amorphous HfO2 surface at a coverage of 6.7 OH per nm², surface O atom (bonded to Hf, and to Si of the adsorbate; accepting an H bond from O; level with the adsorbate-free surface's top heavy atom) beside reacted SiMe2Cl2 (split into C2H6ClSi (on O) and Cl (on Hf)), surface coverage 0.84 nm⁻² by PBEsol ΔSCF on r²SCAN+rVV10 geometries (remark: its lab check passed, but had no case like this; one small patch, and a learned potential made the glass; other products may be lower) => E_B(O 1s) (adsorbate-free surface E_vac = 0, calibrated to one experimental line) 535.60 eV, ΔBE(O 1s) vs. the substrate peak 1.09 eV